Computed values

| Crystal | Symmetry | Method | Result |
|---|---|---|---|
| GaInMgS4 | P4_122 | DFT (r2SCAN) | volume per atom 20.5 Å³ per atom |
| La2YO3 | P-3m1 | DFT (r2SCAN) | crystal elongation from the Wulff construction 1; flatness of the equilibrium crystal shape 1.049; Wulff area fraction of the main facet family 57 %; area-averaged γ of the equilibrium crystal shape (ECS) 0.98 J m-2; formation energy E_f of 5 nm NPs -2.955 eV/atom; degree of sphericity of the equilibrium crystal habit 0.92 |
| MnNiLiO4 | Imma | DFT (r2SCAN) | maximum atomic magnetic moment μ_max 2.49 μB; magnetisation μ0M 0.18 T; min(E_non-FM) − EFM -5.5 meV per magnetic atom |
| Mo2NiS4 | P-3m1 | r2SCAN+rVV10 | ΔHf -0.66 eV/atom |